Compound, Space group, Case, Theory, Result
SbSiTe3, R-3, "gap: HSE06, wavelength: 589, thickness: 500", "r²SCAN with spin-orbit coupling, by independent particles and with the shift to HSE06's gap", spread in the absorption edge across light polarizations with SOC 0.04 eV; linear absorption coefficient at a wavelength of 589 nm including spin-orbit effects 41.65 per μm; solar cell efficiency limit η_max at 500 nm absorber thickness including spin-orbit interaction 22.2 %; high-frequency dielectric constant in the independent-particle approximation with spin-orbit coupling 16.66
silver gallium telluride, "I-42d, #122", "gap: HSE06, wavelength: 589, thickness: 500", "r²SCAN with spin-orbit coupling, by independent particles and with the shift to HSE06's gap", spread in the absorption edge across light polarizations with SOC 0.08 eV; linear absorption coefficient at a wavelength of 589 nm including spin-orbit effects 10.16 per μm; solar cell efficiency limit η_max at 500 nm absorber thickness including spin-orbit interaction 28.6 %; high-frequency dielectric constant in the independent-particle approximation with spin-orbit coupling 9.32
BeZnTe2, "P-4m2, #115", "gap: HSE06, wavelength: 589, thickness: 500", "r²SCAN with spin-orbit coupling, by independent particles and with the shift to HSE06's gap", spread in the absorption edge across light polarizations with SOC 0.36 eV; linear absorption coefficient at a wavelength of 589 nm including spin-orbit effects 0 per μm; solar cell efficiency limit η_max at 500 nm absorber thickness including spin-orbit interaction 5.7 %; high-frequency dielectric constant in the independent-particle approximation with spin-orbit coupling 7.21
Al2TeSe, "R3m, #160", "gap: G0W0, wavelength: 589, thickness: 500", "r²SCAN with spin-orbit coupling, by independent particles and with the shift to G0W0's gap", spread in the absorption edge across light polarizations with SOC 0.82 eV; linear absorption coefficient at a wavelength of 589 nm including spin-orbit effects 0 per μm; solar cell efficiency limit η_max at 500 nm absorber thickness including spin-orbit interaction 6.1 %; high-frequency dielectric constant in the independent-particle approximation with spin-orbit coupling 6.43
La2Pb4O7, "P-1, #2", "gap: HSE06, wavelength: 589, thickness: 500", "r²SCAN with spin-orbit coupling, by independent particles and with the shift to HSE06's gap", spread in the absorption edge across light polarizations with SOC 0.23 eV; linear absorption coefficient at a wavelength of 589 nm including spin-orbit effects 0 per μm; solar cell efficiency limit η_max at 500 nm absorber thickness including spin-orbit interaction 2.5 %; high-frequency dielectric constant in the independent-particle approximation with spin-orbit coupling 4.87; Abbe number with SOC 12.8
barium tritelluride, "P-421m, #113", "gap: HSE06, wavelength: 589, thickness: 500", "r²SCAN with spin-orbit coupling, by independent particles and with the shift to HSE06's gap", spread in the absorption edge across light polarizations with SOC 0.06 eV; linear absorption coefficient at a wavelength of 589 nm including spin-orbit effects 12.10 per μm; solar cell efficiency limit η_max at 500 nm absorber thickness including spin-orbit interaction 25.4 %; high-frequency dielectric constant in the independent-particle approximation with spin-orbit coupling 10.47
SnTl2TeSe4, "I4/mcm, #140", "gap: HSE06, wavelength: 589, thickness: 500", "r²SCAN with spin-orbit coupling, by independent particles and with the shift to HSE06's gap", spread in the absorption edge across light polarizations with SOC 0.44 eV; linear absorption coefficient at a wavelength of 589 nm including spin-orbit effects 27.53 per μm; solar cell efficiency limit η_max at 500 nm absorber thickness including spin-orbit interaction 17.7 %; high-frequency dielectric constant in the independent-particle approximation with spin-orbit coupling 12.73
KCaSiO3(OH), P21, "gap: HSE06, wavelength: 589, thickness: 500", "r²SCAN with spin-orbit coupling, by independent particles and with the shift to HSE06's gap", spread in the absorption edge across light polarizations with SOC 0.15 eV; linear absorption coefficient at a wavelength of 589 nm including spin-orbit effects 0 per μm; solar cell efficiency limit η_max at 500 nm absorber thickness including spin-orbit interaction 0.0 %; high-frequency dielectric constant in the independent-particle approximation with spin-orbit coupling 2.61; Abbe number with SOC 66.4